First-principles data

## Mn3Ni12Sn (P4/mmm)
DFT (r2SCAN) results
ρλ along the worst axis: 16.3 ×10⁻¹⁶ Ω m²
degree of spin polarization of the current: 62 %

## P3Se8Ta2 (Pbam)
r2SCAN+rVV10 results
ρλ along the worst axis: 131 ×10⁻¹⁶ Ω m²

## Al7Au2Zr3 (R-3m)
DFT (r2SCAN) results
ρλ along the worst axis: 32.3 ×10⁻¹⁶ Ω m²

## Am5O12Ta2 (C2/m)
DFT (r2SCAN) results
ρλ along the worst axis: 172 ×10⁻¹⁶ Ω m²
degree of spin polarization of the current: 100 %

## AsLa4PS2 (P2/m)
r2SCAN+rVV10 results
ρλ along the worst axis: 22.4 ×10⁻¹⁶ Ω m²

## Al4Au3Y2Zn (P-4m2)
DFT (r2SCAN) results
ρλ along the worst axis: 17.6 ×10⁻¹⁶ Ω m²

## AuMgZr2 (P4mm)
DFT (r2SCAN) results
ρλ along the worst axis: 19.6 ×10⁻¹⁶ Ω m²

## InIr3Te5 (P2/m)
DFT (r2SCAN) results
ρλ along the worst axis: 135 ×10⁻¹⁶ Ω m²